Calculated properties

BaCaZn2Ge2 (space group P-3m1) / r²SCAN (remark: doubtful: it includes the strain energy of another functional's geometry) / energy of formation: -0.60 eV per atom
ramsdellite titanium(IV) oxide, Gd atom occupying a Ti lattice site, 1 out of 8 / PBEsol / calculated widest gap near the Fermi level: 2.470 eV / calculated gap between filled and empty levels: 0.000 eV [experimental value: undoped TiO2 (anatase, I41/amd): band gap = 3.25 eV]
Ga2 In2 S5 Se1 (space group C2), (100) face, 9.3 Å thin film / r²SCAN (remark: doubtful: the cells may differ in a second way, such as a distortion that only some of them made, so their differences needn't come from the stated change) / surface energy: 0.05 J/m²
Li2MgRuO4 (space group P2/m) / HSE06 (remark: doubtful) / calculated widest gap near the Fermi level: 1.928 eV
Ga1 In2 N4 Sc1 (space group C2/m), (010) face, 6.4 Å thin film / AM05 (remark: doubtful: it includes the strain energy of another functional's geometry) / surface energy: 1.82 J/m²
Ge6 S1 Se1 Te4 (space group Pm), Cu atom occupying a Ge lattice site (next to 1 S and 5 Te), 1 out of 24 / HSE06 / calculated gap between filled and empty levels: 0.000 eV
Mo2 Se2 Te4 V1 (space group P3m1), neutral Se monovacancy (site 2 of 2), supercell size: 36 atoms / r²SCAN+rVV10 / net spin moment of the cell: 4.03 μB / largest spin moment on one atom: 1.280 μB
Au1 In1 La3 Mg2 Pt2 (space group Amm2), (010) face, 6.6 Å thin film / PBEsol / density of states within about 0.2 eV of the Fermi level: 0.773 states/eV per atom
Ho2SbO2 (space group I4/mmm) / PBEsol / net moment: 1.56 μB per atom
Ga1 Pt2 Zr2 (space group C2/c), (100) face, 4.4 Å thin film / HSE06 / calculated band gap: 0.00 eV
Fe1 Mn1 Ni9 Pt1 (space group Amm2) / r²SCAN / energy of formation: -0.13 eV per atom
In1 Mg5 (space group R32), (10-10) face, 6.3 Å thin film / PBEsol / calculated band gap: 0.00 eV
Hf5 Rh4 Zn1 (space group P4/mmm) / r²SCAN / energy of formation: -0.75 eV per atom
Mg10SeSTe8 (space group C222) / r²SCAN / hole mass (harmonic mean over directions): 0.531 m_e / energy of mixing from Mg5STe4 and Mg5SeTe4 in the I-4m2 structure: -0.109 meV/atom
In1 Pd7 (space group I4/mmm), (100) face, 5.9 Å thin film / HSE06 / density of states within about 0.2 eV of the Fermi level: 0.662 states/eV per atom
C2 Mo3 N2 Zr1 (space group C2/m), neutral C-on-N antisite defect, supercell size: 32 atoms / PBEsol / density of states within about 0.4 eV of the Fermi level: 0.339 states/eV per atom